Within rev-vdW-DF2, MoSn2Se6 (space group C2/m) is found to have a D(E) averaged from about 0.2 eV below to about 0.2 eV above E_F of 0.551 states/eV per atom, a spin polarisation near the Fermi level of 17.75 % and a largest on-site spin moment of 0.384 Bohr magnetons.

ZrV2SSe5 (space group P3m1) was studied in LDA, where its D(E) averaged from about 0.2 eV below to about 0.2 eV above E_F equals 0.551 states/eV per atom, its spin polarisation near the Fermi level equals 7.35 % and its largest on-site spin moment equals 0.740 Bohr magnetons.

Within revPBE+D3, Cd3Cu5 (space group Pmm2) is found to have a D(E) averaged from about 0.2 eV below to about 0.2 eV above E_F of 0.321 states/eV per atom.

Within PBEsol, RbB3C5 (space group Amm2) (on the lattice of CsB3C5) is found to have a D(E) averaged from about 0.2 eV below to about 0.2 eV above E_F of 0.178 states/eV per atom.